Calculated properties

[PBEsol] L12 CrPt3 (space group Pm-3m), (311) surface, 7.0 Å film: average nearest-neighbor distance = 2.582 Å, z_max − z_min of the slab's atomic positions = 5.639 Å, closest atom–atom distance = 2.492 Å
[PBEsol] Rh4Ni3Ge (space group I4/mmm), (100) slab, 5.7 Å film: average nearest-neighbor distance = 2.481 Å, z_max − z_min of the slab's atomic positions = 4.237 Å, closest atom–atom distance = 2.431 Å
[r²SCAN] Nb4WGe3 (space group I4/mcm), (101) slab, 11.4 Å film: average nearest-neighbor distance = 2.635 Å, z_max − z_min of the slab's atomic positions = 10.00 Å, closest atom–atom distance = 2.540 Å
[r²SCAN] Hf5TaFe4 (space group P4/mmm), (110) slab, 8.8 Å film: average nearest-neighbor distance = 2.624 Å, z_max − z_min of the slab's atomic positions = 6.832 Å, closest atom–atom distance = 2.515 Å
[r²SCAN] MgInBi (space group F-43m), (110) surface, 5.0 Å film: average nearest-neighbor distance = 2.939 Å, z_max − z_min of the slab's atomic positions = 3.420 Å, closest atom–atom distance = 2.866 Å
[PBEsol] MnAu2Zn, slab cut parallel to the (110) plane, about 9 Å thick, with Pd for the outermost Au: average nearest-neighbor distance = 2.624 Å, geometric thickness (center to center of the outermost atoms) = 6.663 Å, nearest-neighbour separation between a substitutional atom and the host film = 2.556 Å
[PBEsol] CoPt2Ni4, (100) film, about 8 Å thick (on the ordered crystal's own axes), with Au for the outermost Pt: average nearest-neighbor distance = 2.472 Å, geometric thickness (center to center of the outermost atoms) = 7.939 Å, nearest-neighbour separation between a substitutional atom and the host film = 2.593 Å
[r²SCAN] MnSn (space group P6/mmm), (10-10) slab, 7.7 Å film: average nearest-neighbor distance = 2.681 Å, z_max − z_min of the slab's atomic positions = 6.590 Å, closest atom–atom distance = 2.596 Å
[PBEsol] CrIr5 (space group Cmmm), (010) slab, 17.0 Å film: average nearest-neighbor distance = 2.607 Å, z_max − z_min of the slab's atomic positions = 14.89 Å, closest atom–atom distance = 2.541 Å
[r²SCAN] La2AsSb (space group P6_3/mmc), (11-20) slab, 8.8 Å film: average nearest-neighbor distance = 3.005 Å, z_max − z_min of the slab's atomic positions = 6.687 Å, closest atom–atom distance = 2.939 Å
[r²SCAN] Ba6PdAg5 (space group Cmmm), (010) surface, 16.7 Å film: average nearest-neighbor distance = 3.360 Å, z_max − z_min of the slab's atomic positions = 14.22 Å, closest atom–atom distance = 3.241 Å
[r²SCAN] RhCu4Zn5 (space group P4/mmm), (110) surface, 8.3 Å film: average nearest-neighbor distance = 2.531 Å, z_max − z_min of the slab's atomic positions = 6.784 Å, closest atom–atom distance = 2.503 Å
[HSE06] Ag2CrGaF8 (space group Cmmm), (010) surface, 11.4 Å film: average nearest-neighbor distance = 1.977 Å, z_max − z_min of the slab's atomic positions = 10.30 Å, closest atom–atom distance = 1.818 Å
[PBEsol] Ti2MoAl, (110) film, about 14 Å thick, with Nb for the outermost Ti: average nearest-neighbor distance = 2.674 Å, geometric thickness (center to center of the outermost atoms) = 11.96 Å, nearest-neighbour separation between a substitutional atom and the host film = 2.624 Å
[PBEsol] CaHgBr2 (space group R-3m), (11-20) slab, 6.2 Å film: average nearest-neighbor distance = 2.912 Å, z_max − z_min of the slab's atomic positions = 4.284 Å, closest atom–atom distance = 2.720 Å
[r²SCAN] Ca2Ni (space group Cmcm), (100) surface, 8.3 Å film: average nearest-neighbor distance = 2.698 Å, z_max − z_min of the slab's atomic positions = 7.149 Å, closest atom–atom distance = 2.145 Å